Relaxed structures from a DFT study of an ordered alloy with Li on 1 of 16 Ru sites in Ru (P63/mmc); neutral Ru15Li cell of symmetry P-6m2, in tension along [0001]

They can include metastable forms, forms that only their symmetry keeps from distorting, and reference structures, such as a clean host or a free molecule. Many lattices were held, and may come from another functional.

The crystal with its guest (Ru15Li), relaxed in r2SCAN with the lattice free:
{"group": "P-6m2", "cell": {"a": 5.4, "c": 8.492}, "sites": [["Li", "1a", 0, 0, 0], ["Ru", "1b", 0, 0, 0.5], ["Ru", "2i", "2/3", "1/3", 0.2492], ["Ru", "3j", 0.0003, 0.5001, 0], ["Ru", "3k", 0.5004, 0.0008, 0.5], ["Ru", "6n", 0.1646, 0.3293, 0.2511]]}

The crystal with its guest (Ru15Li), relaxed in r2SCAN with its tensile strain held at 1% and its other strains free:
{"group": "P-6m2", "cell": {"a": 5.387, "c": 8.577}, "sites": [["Li", "1a", 0, 0, 0], ["Ru", "1b", 0, 0, 0.5], ["Ru", "2i", "2/3", "1/3", 0.2489], ["Ru", "3j", 0.0005, 0.5002, 0], ["Ru", "3k", 0.5006, 0.0011, 0.5], ["Ru", "6n", 0.1648, 0.3296, 0.2518]]}

The crystal with its guest (Ru15Li), relaxed in r2SCAN with its tensile strain held at 2.5% and its other strains free:
{"group": "P-6m2", "cell": {"a": 5.369, "c": 8.704}, "sites": [["Li", "1a", 0, 0, 0], ["Ru", "1b", 0, 0, 0.5], ["Ru", "2i", "2/3", "1/3", 0.248], ["Ru", "3j", 0.0008, 0.5004, 0], ["Ru", "3k", 0.5009, 0.0018, 0.5], ["Ru", "6n", 0.1651, 0.3302, 0.2531]]}

The crystal with its guest (Ru15Li), relaxed in r2SCAN with its tensile strain held at 5% and its other strains free:
{"group": "P-6m2", "cell": {"a": 5.344, "c": 8.916}, "sites": [["Li", "1a", 0, 0, 0], ["Ru", "1b", 0, 0, 0.5], ["Ru", "2i", "2/3", "1/3", 0.2454], ["Ru", "3j", 0.0018, 0.5009, 0], ["Ru", "3k", 0.5016, 0.0033, 0.5], ["Ru", "6n", 0.1656, 0.3312, 0.256]]}

The crystal with its guest (Ru15Li), relaxed in r2SCAN with its tensile strain held at 7.5% and its other strains free:
{"group": "P-6m2", "cell": {"a": 5.32, "c": 9.129}, "sites": [["Li", "1e", "2/3", "1/3", 0], ["Ru", "1f", "2/3", "1/3", 0.5], ["Ru", "2h", "1/3", "2/3", 0.2388], ["Ru", "3j", 0.1648, 0.3295, 0], ["Ru", "3k", 0.169, 0.3379, 0.5], ["Ru", "6n", 0.3345, 0.1672, 0.2604]]}

The crystal with its guest (Ru15Li), relaxed in r2SCAN with its tensile strain held at 10% and its other strains free:
{"group": "P-6m2", "cell": {"a": 5.296, "c": 9.341}, "sites": [["Li", "1a", 0, 0, 0], ["Ru", "1b", 0, 0, 0.5], ["Ru", "2i", "2/3", "1/3", 0.2293], ["Ru", "3j", 0.006, 0.503, 0], ["Ru", "3k", 0.5033, 0.0066, 0.5], ["Ru", "6n", 0.1665, 0.333, 0.2653]]}

The crystal with its guest (Ru15Li), relaxed in r2SCAN with its tensile strain held at 12.5% and its other strains free:
{"group": "P-6m2", "cell": {"a": 5.274, "c": 9.553}, "sites": [["Li", "1e", "2/3", "1/3", 0], ["Ru", "1f", "2/3", "1/3", 0.5], ["Ru", "2h", "1/3", "2/3", 0.2224], ["Ru", "3j", 0.1629, 0.3258, 0], ["Ru", "3k", 0.1708, 0.3417, 0.5], ["Ru", "6n", 0.3338, 0.1669, 0.27]]}

The crystal with its guest (Ru15Li), relaxed in r2SCAN with its tensile strain held at 17.5% and its other strains free:
{"group": "P-6m2", "cell": {"a": 5.231, "c": 9.978}, "sites": [["Li", "1a", 0, 0, 0], ["Ru", "1b", 0, 0, 0.5], ["Ru", "2i", "2/3", "1/3", 0.2138], ["Ru", "3j", 0.0077, 0.5038, 0], ["Ru", "3k", 0.5056, 0.0113, 0.5], ["Ru", "6n", 0.1658, 0.3315, 0.2793]]}

The crystal with its guest (Ru15Li), relaxed in r2SCAN with its tensile strain held at 20% and its other strains free:
{"group": "P-6m2", "cell": {"a": 5.207, "c": 10.19}, "sites": [["Li", "1a", 0, 0, 0], ["Ru", "1b", 0, 0, 0.5], ["Ru", "2i", "2/3", "1/3", 0.2107], ["Ru", "3j", 0.0073, 0.5037, 0], ["Ru", "3k", 0.5061, 0.0123, 0.5], ["Ru", "6n", 0.1658, 0.3317, 0.2831]]}

The crystal with its guest (Ru15Li), relaxed in r2SCAN with its tensile strain held at 15% and its other strains free:
{"group": "P-6m2", "cell": {"a": 5.252, "c": 9.766}, "sites": [["Li", "1a", 0, 0, 0], ["Ru", "1b", 0, 0, 0.5], ["Ru", "2i", "2/3", "1/3", 0.2175], ["Ru", "3j", 0.0078, 0.5039, 0], ["Ru", "3k", 0.5049, 0.0098, 0.5], ["Ru", "6n", 0.1662, 0.3323, 0.2747]]}

The crystal with its guest (Ru15Li), relaxed in PBEsol with the lattice free:
{"group": "P-6m2", "cell": {"a": 5.374, "c": 8.466}, "sites": [["Li", "1e", "2/3", "1/3", 0], ["Ru", "1f", "2/3", "1/3", 0.5], ["Ru", "2h", "1/3", "2/3", 0.2493], ["Ru", "3j", 0.1665, 0.333, 0], ["Ru", "3k", 0.167, 0.334, 0.5], ["Ru", "6n", 0.337, 0.1685, 0.251]]}

The crystal with its guest (Ru15Li), relaxed in PBEsol with its tensile strain held at 1% and its other strains free:
{"group": "P-6m2", "cell": {"a": 5.362, "c": 8.551}, "sites": [["Li", "1e", "2/3", "1/3", 0], ["Ru", "1f", "2/3", "1/3", 0.5], ["Ru", "2h", "1/3", "2/3", 0.249], ["Ru", "3j", 0.1665, 0.3329, 0], ["Ru", "3k", 0.1671, 0.3343, 0.5], ["Ru", "6n", 0.3367, 0.1684, 0.2517]]}

The crystal with its guest (Ru15Li), relaxed in PBEsol with its tensile strain held at 2.5% and its other strains free:
{"group": "P-6m2", "cell": {"a": 5.344, "c": 8.678}, "sites": [["Li", "1a", 0, 0, 0], ["Ru", "1b", 0, 0, 0.5], ["Ru", "2i", "2/3", "1/3", 0.2483], ["Ru", "3j", 0.0007, 0.5004, 0], ["Ru", "3k", 0.5008, 0.0016, 0.5], ["Ru", "6n", 0.1653, 0.3306, 0.2529]]}

The crystal with its guest (Ru15Li), relaxed in PBEsol with its tensile strain held at 5% and its other strains free:
{"group": "P-6m2", "cell": {"a": 5.319, "c": 8.889}, "sites": [["Li", "1a", 0, 0, 0], ["Ru", "1b", 0, 0, 0.5], ["Ru", "2i", "2/3", "1/3", 0.2462], ["Ru", "3j", 0.0015, 0.5008, 0], ["Ru", "3k", 0.5014, 0.0028, 0.5], ["Ru", "6n", 0.1657, 0.3315, 0.2555]]}

The crystal with its guest (Ru15Li), relaxed in PBEsol with its tensile strain held at 7.5% and its other strains free:
{"group": "P-6m2", "cell": {"a": 5.296, "c": 9.101}, "sites": [["Li", "1e", "2/3", "1/3", 0], ["Ru", "1f", "2/3", "1/3", 0.5], ["Ru", "2h", "1/3", "2/3", 0.2409], ["Ru", "3j", 0.1652, 0.3304, 0], ["Ru", "3k", 0.1686, 0.3371, 0.5], ["Ru", "6n", 0.3342, 0.1671, 0.2594]]}

The crystal with its guest (Ru15Li), relaxed in PBEsol with its tensile strain held at 10% and its other strains free:
{"group": "P-6m2", "cell": {"a": 5.273, "c": 9.313}, "sites": [["Li", "1a", 0, 0, 0], ["Ru", "1b", 0, 0, 0.5], ["Ru", "2i", "2/3", "1/3", 0.232], ["Ru", "3j", 0.0048, 0.5024, 0], ["Ru", "3k", 0.5027, 0.0053, 0.5], ["Ru", "6n", 0.1667, 0.3335, 0.264]]}

The crystal with its guest (Ru15Li), relaxed in PBEsol with its tensile strain held at 12.5% and its other strains free:
{"group": "P-6m2", "cell": {"a": 5.25, "c": 9.524}, "sites": [["Li", "1a", 0, 0, 0], ["Ru", "1b", 0, 0, 0.5], ["Ru", "2i", "2/3", "1/3", 0.2247], ["Ru", "3j", 0.0063, 0.5031, 0], ["Ru", "3k", 0.5033, 0.0066, 0.5], ["Ru", "6n", 0.1666, 0.3332, 0.2683]]}

The crystal with its guest (Ru15Li), relaxed in PBEsol with its tensile strain held at 17.5% and its other strains free:
{"group": "P-6m2", "cell": {"a": 5.205, "c": 9.948}, "sites": [["Li", "1e", "2/3", "1/3", 0], ["Ru", "1f", "2/3", "1/3", 0.5], ["Ru", "2h", "1/3", "2/3", 0.2154], ["Ru", "3j", 0.1634, 0.3267, 0], ["Ru", "3k", 0.1711, 0.3421, 0.5], ["Ru", "6n", 0.3341, 0.167, 0.2772]]}

The crystal with its guest (Ru15Li), relaxed in PBEsol with its tensile strain held at 20% and its other strains free:
{"group": "P-6m2", "cell": {"a": 5.182, "c": 10.159}, "sites": [["Li", "1a", 0, 0, 0], ["Ru", "1b", 0, 0, 0.5], ["Ru", "2i", "2/3", "1/3", 0.2118], ["Ru", "3j", 0.0065, 0.5033, 0], ["Ru", "3k", 0.505, 0.01, 0.5], ["Ru", "6n", 0.1661, 0.3323, 0.2814]]}

The crystal with its guest (Ru15Li), relaxed in PBEsol with its tensile strain held at 15% and its other strains free:
{"group": "P-6m2", "cell": {"a": 5.227, "c": 9.736}, "sites": [["Li", "1a", 0, 0, 0], ["Ru", "1b", 0, 0, 0.5], ["Ru", "2i", "2/3", "1/3", 0.2193], ["Ru", "3j", 0.0066, 0.5033, 0], ["Ru", "3k", 0.5038, 0.0076, 0.5], ["Ru", "6n", 0.1665, 0.333, 0.2728]]}

The crystal with its guest (Ru15Li), relaxed in RPBE with the lattice free:
{"group": "P-6m2", "cell": {"a": 5.463, "c": 8.598}, "sites": [["Li", "1a", 0, 0, 0], ["Ru", "1b", 0, 0, 0.5], ["Ru", "2i", "2/3", "1/3", 0.2492], ["Ru", "3j", 0.0004, 0.5002, 0], ["Ru", "3k", 0.5005, 0.001, 0.5], ["Ru", "6n", 0.1648, 0.3296, 0.2514]]}

The crystal with its guest (Ru15Li), relaxed in RPBE with its tensile strain held at 1% and its other strains free:
{"group": "P-6m2", "cell": {"a": 5.45, "c": 8.684}, "sites": [["Li", "1a", 0, 0, 0], ["Ru", "1b", 0, 0, 0.5], ["Ru", "2i", "2/3", "1/3", 0.2488], ["Ru", "3j", 0.0006, 0.5003, 0], ["Ru", "3k", 0.5007, 0.0014, 0.5], ["Ru", "6n", 0.165, 0.33, 0.2522]]}

The crystal with its guest (Ru15Li), relaxed in RPBE with its tensile strain held at 2.5% and its other strains free:
{"group": "P-6m2", "cell": {"a": 5.433, "c": 8.813}, "sites": [["Li", "1a", 0, 0, 0], ["Ru", "1b", 0, 0, 0.5], ["Ru", "2i", "2/3", "1/3", 0.248], ["Ru", "3j", 0.0009, 0.5004, 0], ["Ru", "3k", 0.501, 0.002, 0.5], ["Ru", "6n", 0.1653, 0.3306, 0.2534]]}

The crystal with its guest (Ru15Li), relaxed in RPBE with its tensile strain held at 5% and its other strains free:
{"group": "P-6m2", "cell": {"a": 5.407, "c": 9.028}, "sites": [["Li", "1a", 0, 0, 0], ["Ru", "1b", 0, 0, 0.5], ["Ru", "2i", "2/3", "1/3", 0.2456], ["Ru", "3j", 0.0018, 0.5009, 0], ["Ru", "3k", 0.5016, 0.0033, 0.5], ["Ru", "6n", 0.1658, 0.3316, 0.2562]]}

The crystal with its guest (Ru15Li), relaxed in RPBE with its tensile strain held at 7.5% and its other strains free:
{"group": "P-6m2", "cell": {"a": 5.384, "c": 9.243}, "sites": [["Li", "1a", 0, 0, 0], ["Ru", "1b", 0, 0, 0.5], ["Ru", "2i", "2/3", "1/3", 0.2396], ["Ru", "3j", 0.0036, 0.5018, 0], ["Ru", "3k", 0.5023, 0.0045, 0.5], ["Ru", "6n", 0.1663, 0.3326, 0.2605]]}

The crystal with its guest (Ru15Li), relaxed in RPBE with its tensile strain held at 10% and its other strains free:
{"group": "P-6m2", "cell": {"a": 5.361, "c": 9.458}, "sites": [["Li", "1a", 0, 0, 0], ["Ru", "1b", 0, 0, 0.5], ["Ru", "2i", "2/3", "1/3", 0.231], ["Ru", "3j", 0.0055, 0.5028, 0], ["Ru", "3k", 0.503, 0.0061, 0.5], ["Ru", "6n", 0.1666, 0.3333, 0.2652]]}

The crystal with its guest (Ru15Li), relaxed in RPBE with its tensile strain held at 12.5% and its other strains free:
{"group": "P-6m2", "cell": {"a": 5.338, "c": 9.673}, "sites": [["Li", "1a", 0, 0, 0], ["Ru", "1b", 0, 0, 0.5], ["Ru", "2i", "2/3", "1/3", 0.2232], ["Ru", "3j", 0.0069, 0.5035, 0], ["Ru", "3k", 0.5039, 0.0077, 0.5], ["Ru", "6n", 0.1664, 0.3328, 0.2697]]}

The crystal with its guest (Ru15Li), relaxed in RPBE with its tensile strain held at 17.5% and its other strains free:
{"group": "P-6m2", "cell": {"a": 5.295, "c": 10.103}, "sites": [["Li", "1a", 0, 0, 0], ["Ru", "1b", 0, 0, 0.5], ["Ru", "2i", "2/3", "1/3", 0.2148], ["Ru", "3j", 0.0069, 0.5035, 0], ["Ru", "3k", 0.5052, 0.0104, 0.5], ["Ru", "6n", 0.166, 0.3319, 0.279]]}

The crystal with its guest (Ru15Li), relaxed in RPBE with its tensile strain held at 20% and its other strains free:
{"group": "P-6m2", "cell": {"a": 5.273, "c": 10.318}, "sites": [["Li", "1a", 0, 0, 0], ["Ru", "1b", 0, 0, 0.5], ["Ru", "2i", "2/3", "1/3", 0.2114], ["Ru", "3j", 0.0068, 0.5034, 0], ["Ru", "3k", 0.5059, 0.0118, 0.5], ["Ru", "6n", 0.1658, 0.3316, 0.283]]}

The crystal with its guest (Ru15Li), relaxed in RPBE with its tensile strain held at 15% and its other strains free:
{"group": "P-6m2", "cell": {"a": 5.316, "c": 9.888}, "sites": [["Li", "1a", 0, 0, 0], ["Ru", "1b", 0, 0, 0.5], ["Ru", "2i", "2/3", "1/3", 0.2184], ["Ru", "3j", 0.0071, 0.5035, 0], ["Ru", "3k", 0.5045, 0.0091, 0.5], ["Ru", "6n", 0.1662, 0.3325, 0.2744]]}
